First-principles data

amorphous In-Ga oxide (In:Ga = 1:5), O atom (bonded to 3 Ga at 1.85 to 2.10 Å) (the higher in coupling of 2 such), defect-free, quenched sample 6; HSE06 on r²SCAN geometries (remark: such values missed their lab check; a learned potential made the glass); quadrupole coupling C_Q of ¹⁷O 4.60 MHz
MoCl$_{4}$_ad on the Si termination of tetragonal MoSi$_{2}$(112) already bearing Cl adatoms at an areal density of 8.1 nm⁻², 1.24 nm² cell; optB88-vdW//rev-vdW-DF2 (remark: the same calculation in rev-vdW-DF2 missed its lab check on clean surfaces; the surface itself rearranges; it may split as it lands; the layer has a lower arrangement that the search missed; may include a further rebuilding of the surface; it binds differently on the clean surface); change in adsorption energy from the clean surface (positive if weaker) 2.13 eV
low-density amorphous structure of InGaZnO$_{4}$ at 5.53 grams per cubic centimetre, O atom (bonded to 3 In; 2.63 Å from the defect) at an O vacancy with one H 2.7 Å away (charge -1; as H on metal; the missing O was bonded to 2 In and 1 Zn; the metals nearest to the vacant site are Zn at 1.7 Å, In at 1.7 Å, In at 2.3 Å, Zn at 3.2 Å and In at 3.3 Å); r²SCAN (remark: such values missed their lab check; a learned potential made the glass; metals trap two of the electrons, and in HSE06 such forms are almost never as stable as charge +1; the sign means little, as η is near 1); quadrupole coupling C_Q of ¹⁷O 3.41 MHz; field-gradient asymmetry η 0.92
bare bixbyite Y2O3(111), etch step *OH + *OH → *O + H2O(g) (H2O forming from OH and a neighbouring OH; once the site has reacted with 2 HCl), 1.94 nm² cell; r²SCAN+rVV10 (remark: the saddle may be that of another motion); theoretical gap of the thin slab with its surface states (at the transition state) 3.51 eV